Computed values

PET-OMat-S (machine-learned potential) gives hexagonal ErV in P-6m2 (remark: doubtful: it relaxed to a cell whose proportions differ from the given one's by over 8%) a lowest optical phonon at the zone centre (negative if imaginary) of 81.72 cm⁻¹.

GFN1-xTB (tight binding) gives trigonal GeO8Ti3 in P312 (-4.5% strain along [0001], no Poisson relaxation) a lowest optical phonon at the zone centre (negative if imaginary) of -83.01 cm⁻¹.

DFT (LDA) gives monoclinic ordered SnS1.25Se0.5Te0.25 in Cm (+2.25% isotropic strain within the (001) plane) a volume of 26 Å³ per atom.

DFT-PBEsol predicts that Ga4Sb3As in P-43m has a volume of 27 Å³ per atom.

DFT-PBEsol predicts that beta-manganese selenide (remark: not the ground state) has a lattice constant a of 5.816 Å, a density of 4.520 g/cm³ and a mean distance to the nearest neighbour of 2.519 Å. Experimentally, it has a = 5.88 Å (β, zinc blende). Experimentally, MnSe (Fm-3m) has a density of 5.59 g/cm³.

PBEsol0 gives orthorhombic ordered CsPbCl1.5I0.5Br in Pmm2 (-1% isotropic strain within the (001) plane) a theoretical smallest direct gap of 3.008 eV.

HSE03 predicts that rhombohedral ordered Hf0.5Ti0.5O2 in R-3m has a theoretical band gap of 2.7 eV. Measurements on Hf0.5Ti0.5O2 (orthorhombic, Pbcn) find an optical gap of 3.42 eV (film, annealed, indirect allowed transition, XPS Hf:Ti 0.38:0.62, optical absorption).

DFT-r2SCAN predicts that wurtzite gallium nitride has a static dielectric constant of 10. Experimentally, it has a static permittivity of 9 (wurtzite).